the reactant complex of the gas-phase ligand exchange Pt(acac)2 + AlI3 → Pt(acac)I + Al(acac)I2, singlet; acac: acetylacetonate | r2SCAN-D4//ωB97X-D3(BJ) (remark: not checked against measurements) | enthalpy relative to the separated reactants at 298 K -98.1 kJ mol⁻¹
CoAl (Pm-3m), in biaxial tension in (111), equal strains in the plane, free along its normal | r2SCAN meta-GGA (remark: run without spin, though a magnetic state lies lower at the highest stress) | perpendicular strain ε_⊥ at an in-plane biaxial strain of 24% -4.5 %
Al-O bond breaking by aqueous H2O2 in the Al(OH)2(H2O)-OSi(OH)3 cluster model of Al silicate without splitting the etchant's O-O bond, 3 further explicit waters, etchant at 1 mol/L, a path on which the metal first binds the new group | PBE0-D3(BJ)/SMD//B3LYP-D4 (remark: this method missed its lab check; the change with temperature is unreliable; the metal has fewer neighbors than in many solids, so may react far more easily than its film; the metal may hold too few waters; ωB97M-V's barriers on metals are below measured ones; forms with a further bridge, which can be much lower, were left out) | log10 of the pseudo-first-order Eyring rate constant per bond in s⁻¹ at 80 °C and 1 mol/L etchant 4.5
gas-phase dissociative ionization e⁻ + BF3(thf) → BF3⁺ + THF + 2 e⁻, thf: tetrahydrofuran | CCSD(T)//ωB97X-D3(BJ) (remark: not checked against measurements) | thermochemical onset at 0 K 16.36 eV
cubic Y2O3 (Ia-3), Ge on Y's site next to interstitial O, charge 0, spin 1/2, on the Y site with 6 O at a mean 2.28 Å, about C1 symmetry, nucleus: Ge with 4 O at 1.75 to 1.81 Å, part of the defect, 3.83 Å from the atom with the most spin | DD-PBE0 on HSE06 geometries (remark: this charge is never the stable one; the isotropic part lacks core polarization) | ⁷³Ge Fermi contact hyperfine interaction -14.7 MHz | ⁷³Ge anisotropic hf coupling A_aniso (A∥ = A_iso + 2A_aniso) -1.29 MHz
amorphous ternary oxide containing indium and gallium in a mole ratio of 1 to 5, O atom (neighbours Ga at 1.86 Å (which has 4 O), Ga at 1.86 Å (4 O), In at 2.13 Å (5 O)), defect-free, quenched sample 3, 1 eV broadening, energy scale calibrated to ZnO's measured peak | LAK with a full core hole on r2SCAN geometries (remark: such values missed their lab check; a learned potential made the glass) | photon energy at which the O K-edge absorption cross section first reaches 0.25 Mb 532.48 eV | E_centroid (O K-edge XAS, 528–548 eV) 538.49 eV | O K-edge XAS peak position (1st of 2 peaks) 535.5 eV | position of the 2nd of 2 oxygen K-edge absorption peaks 540.0 eV
reaction Al(CH3CH(CH2)CH3)3I* + Cu* → Al(CH3CH(CH2)CH3)2I* + Cu(CH3CH(CH2)CH3)* on Al/Cu-terminated θ-CuAl2(101) | harmonic transition-state theory on r2SCAN+rVV10//rev-vdW-DF2 (remark: the same calculation in rev-vdW-DF2 missed its lab check on barriers; a bond is so stretched that an adsorbate may be little more than its pieces) | log10 of the reverse rate coefficient in s⁻¹ per surface site at 300 °C, for unit coverages of the reacting species -0.2
β-gallia (C2/m), K(Ga) center, on the Ga site with 6 O neighbours at a mean 2.00 Å, net spin 1 μB at charge -1 and 0 μB at charge -2 | HSE06 hybrid DFT (remark: one charge is never the lowest (negative U); such values missed their lab check) | E(q = -1, R_eq of q = -2) − E(q = -1, R_eq of q = -1) 1.00 eV | Huang–Rhys factor S for relaxation in charge state -1 from the geometry of charge state -2 26 | effective phonon frequency ħΩ for charge state -1 in the -1/-2 configuration coordinate diagram 32 meV | E(q = -2, R_eq of q = -1) − E(q = -2, R_eq of q = -2) 1.30 eV | Huang–Rhys factor S for relaxation in charge state -2 from the geometry of charge state -1 29 | effective phonon frequency ħΩ for charge state -2 in the -1/-2 configuration coordinate diagram 39 meV
alpha-aluminium oxide (R-3c), (Zn(Al) + Ga(Al)) complex, charge +1, spin 1, about C1 symmetry, nucleus: O with 3 Al at 1.87 to 1.96 Å and 1 Zn at 1.92 Å, 2.76 Å from the atom with the most spin | DD-PBE0 on HSE06 geometries (remark: HSE06, which gave the structure, may spread the hole too far) | isotropic ¹⁷O HFCC -12.6 MHz | A_dip(¹⁷O) (A∥ = A_iso + 2A_dip) -13.5 MHz | ¹⁷O quadrupole coupling constant -4.43 MHz | Voronoi atomic spin population ρ 0.158 electrons
wurtzite ZnO with Na on 16.7% of the cation sites and Ga on 16.7% of the cation sites, stress-free, one quasi-random Zn32Na8Ga8O48 cell, lowest unconstrained path found for polarization reversal in 48 formula units | DFT (PBEsol) (remark: not checked against measurements) | barrier height for polarization switching 40.4 meV per formula unit
zinc-blende gallium(III) arsenide (F-43m), (Vac(As) + Ga(As)) complex, charge +2, spin 1/2, about Cs symmetry, nucleus: As with 4 Ga at 2.39 to 2.47 Å, 3.98 Å from the atom with the most spin, mean of 2 alike | HSE06 hybrid DFT (remark: probably depends on the cell's size; the isotropic part lacks core polarization; in a test radical the isotropic part was over 25% off the all-electron value) | ⁷⁵As principal hyperfine coupling constant of smallest magnitude -0.78 MHz | ⁷⁵As principal hyperfine coupling constant of intermediate magnitude 0.94 MHz | principal HFCC A(⁷⁵As), greatest in magnitude 18.6 MHz
cassiterite (stannic oxide), Sc(Sn) center, charge +1, spin 1, about C2v symmetry, nucleus: Sn with 6 O at 2.04 to 2.07 Å, 4.73 Å from the atom with the most spin, mean of 2 alike | HSE06 hybrid DFT (remark: the isotropic part lacks core polarization) | ¹¹⁹Sn isotropic hyperfine parameter 5.63 MHz | anisotropic ¹¹⁹Sn hyperfine coupling constant b (A∥ = a + 2b) 0.08 MHz
gas-phase dissociation WCl5(NEt2) → WCl5 + NEt2 | r2SCAN-D4//ωB97X-D3(BJ) (remark: not checked against measurements) | bond cleavage energy at 0 K 2.19 eV
ZrSi2 (Cmcm), He migration by the interstitial mechanism, in the fastest direction, along [001], under 1 bar of He, as if the solution stayed dilute and no compound formed | PBEsol + harmonic transition-state theory on rescaled r2SCAN geometries and vibrations (remark: not checked against measurements; reaching this path from the most stable site may cost more) | log₁₀ of the permeability Φ (atoms m⁻¹ s⁻¹) at 100 °C -42.5 | log₁₀ of the permeability Φ (atoms m⁻¹ s⁻¹) at 400 °C -16.6 | log₁₀ of the permeability Φ (atoms m⁻¹ s⁻¹) at 800 °C -4.5
monoclinic hafnium dioxide, (S(O) + Ca(Hf)) complex, charge -1, spin 1/2, on the O site with 3 Hf at a mean 2.08 Å, about C1 symmetry, nucleus: Hf with 6 O at 2.03 to 2.20 Å and 1 S at 2.47 Å, 2.47 Å from the atom with the most spin | r2SCAN on HSE06 geometries (remark: this charge is never the stable one) | Voronoi atomic spin population ρ -0.002 electrons
rhombohedral lanthanum aluminum oxide, (N(O) + Mg(Al)) complex, in its lowest form at each charge | HSE06 hybrid DFT (remark: rough, as the host's stress is far from linear; not checked against measurements) | pressure coefficient of the energy separation from the VBM up to the (+3/+2) level -3 meV/GPa | pressure coefficient of E_C − ε(+3/+2) -6 meV/GPa